DFT results

GGA-PBE run on K2Ge2Se5 (space group P2_1/m, monoclinic), +4.5% shear strain between [001] and [010] finished: mean nearest-neighbour (NN) spacing = 2.568 Å, min. Ge–1NN distance = 2.304 Å, largest Ge–ligand distance in the first coordination shell = 2.425 Å
GGA-PBEsol run on YTaO4 (space group P-4m2, tetragonal), at 4 GPa finished: a = 3.529 Å, c-axis lattice parameter = 5.284 Å, density = 8.422 g/cm³, mean nearest-neighbour (NN) spacing = 2.088 Å, min. O–1NN distance = 2.014 Å, largest O–ligand distance in the first coordination shell = 2.531 Å [experimental value: YTaO4 (phase not stated) at ambient pressure: density = 7.5 g/cm³ (Nb-activated phosphor)]
revPBE run on cubic BaSnO3 (space group Pm-3m, cubic), -1.5% uniaxial strain along [001], other dimensions held finished: CBM effective mass = 0.14 m_0 [experimental value: BaSnO3 (Pm-3m): electron mass = 0.4 m_e (film, 298 K, from thermopower versus carrier density, La-doped, thermopower modulation)]
PET-OMat-S (machine-learned potential) run on Mn2SSe (space group C2/m, monoclinic), +0.8% uniaxial strain along [001] finished: cell volume per atom = 17.7 Å^3/atom